Calculated properties

* monoclinic AgAu2Pd3Sn6(100) surface in C2/m, 19.8 Å thin film: PBEsol density of states within about 0.2 eV of the Fermi energy 0.368 states/eV per atom
* monoclinic AlFr2Sb2 in C2/c: HISS (remark: doubtful: the average over energy may be far from the value at the Fermi level itself, and can even change the other way) density of states within about 0.4 eV of the Fermi energy 0.685 states/eV per atom